DFT results

r2SCAN predicts that Ti3Co4Ge4 in No. 71 has a plasma energy ħω_p of 1.36 eV, a root-mean-square Fermi velocity of 1.53 ×10⁵ m/s, a figure of merit ρ_0λ of 44.3 ×10⁻¹⁶ Ω m², a ħω_p,min of 0.77 eV, a largest intraband plasma frequency of 1.79 eV and a product of resistivity and electron mean free path along the most favourable axis of 27.5 ×10⁻¹⁶ Ω m².
r2SCAN+U gives EuMn7O12 in No. 204 a plasma energy ħω_p of 2.19 eV, a root-mean-square Fermi velocity of 1.86 ×10⁵ m/s, a figure of merit ρ_0λ of 32.0 ×10⁻¹⁶ Ω m² and a degree of transport spin polarisation of 100 %.
r2SCAN predicts that WNi2Rh2 in No. 12 has a plasma energy ħω_p of 4.01 eV, a root-mean-square Fermi velocity of 2.56 ×10⁵ m/s, a figure of merit ρ_0λ of 9.35 ×10⁻¹⁶ Ω m², a ħω_p,min of 3.82 eV, a largest intraband plasma frequency of 4.22 eV and a product of resistivity and electron mean free path along the most favourable axis of 8.70 ×10⁻¹⁶ Ω m².
r2SCAN predicts that WFe4Ru in No. 216 has a plasma energy ħω_p of 2.97 eV, a root-mean-square Fermi velocity of 2.08 ×10⁵ m/s, a figure of merit ρ_0λ of 14.8 ×10⁻¹⁶ Ω m² and a degree of transport spin polarisation of 55 %.
r2SCAN gives MgAgAu4Al2 in No. 166 a plasma energy ħω_p of 8.06 eV, a root-mean-square Fermi velocity of 13.0 ×10⁵ m/s, a figure of merit ρ_0λ of 10.1 ×10⁻¹⁶ Ω m², a ħω_p,min of 7.82 eV, a largest intraband plasma frequency of 8.17 eV and a product of resistivity and electron mean free path along the most favourable axis of 9.79 ×10⁻¹⁶ Ω m².
r2SCAN predicts that Nb4FeGe3 in I4/mcm has a plasma energy ħω_p of 2.49 eV, a root-mean-square Fermi velocity of 2.86 ×10⁵ m/s, a figure of merit ρ_0λ of 25.2 ×10⁻¹⁶ Ω m², a ħω_p,min of 2.33 eV, a largest intraband plasma frequency of 2.77 eV and a product of resistivity and electron mean free path along the most favourable axis of 21.1 ×10⁻¹⁶ Ω m².
r2SCAN gives Mo4Mn2Al3C3 in No. 15 a plasma energy ħω_p of 2.79 eV, a root-mean-square Fermi velocity of 2.83 ×10⁵ m/s, a figure of merit ρ_0λ of 19.2 ×10⁻¹⁶ Ω m², a ħω_p,min of 2.18 eV, a largest intraband plasma frequency of 3.08 eV and a product of resistivity and electron mean free path along the most favourable axis of 16.3 ×10⁻¹⁶ Ω m².
r2SCAN gives PrOs2B2 in No. 70 a plasma energy ħω_p of 2.83 eV, a root-mean-square Fermi velocity of 3.61 ×10⁵ m/s, a figure of merit ρ_0λ of 24.5 ×10⁻¹⁶ Ω m², a ħω_p,min of 2.00 eV, a largest intraband plasma frequency of 3.19 eV and a product of resistivity and electron mean free path along the most favourable axis of 20.5 ×10⁻¹⁶ Ω m².